Computed values

Within r²SCAN+rVV10, MoO$_2$(HPO$_4$)·H$_2$O in #11 is found to have a gap slope with pressure of 15.5 meV/GPa, a calculated gap slope with log volume of -0.46 eV, a calculated least direct gap slope with log volume of -0.44 eV and a hydrostatic bulk modulus of 29.8 GPa.

Within r²SCAN+U, NaGaUCl$_6$ in #163 is found to have an effective density of valence states at 300 K of 6e+19 per cm³, a distance to the next valence band of its spin of 0.00 eV and a distance to the valence top of the other spin of 0.39 eV.